Cs<sub>5</sub>AuP<sub>2</sub> [P6<sub>3</sub>/mmc] by r2SCAN+rVV10 => conduction-band effective mass parallel to the ab plane 0.48 mₑ, electron m* (∥ c) 0.34 mₑ
C20H15Br2NO [P-1] by r2SCAN+rVV10 => distance to the convex hull 254 meV/atom, cohesive energy of the solid 5.13 eV/atom, density ρ 1.74 g/cm3
Mg<sub>2</sub>Ir<sub>2</sub>PdZn<sub>5</sub> [P4/mbm] by r2SCAN meta-GGA => L* 76, a* 4, colour coordinate b* 9, CIELAB chroma C* 10
Rh<sub>2</sub>InSn [I4/mmm] by r2SCAN meta-GGA => shear elastic modulus 45.4 GPa, elastic modulus (E) 125 GPa, Poisson's ratio 0.37, density ρ 10.9 g/cm3, bulk modulus (K) 165 GPa, Ranganathan–Ostoja-Starzewski anisotropy index 0.64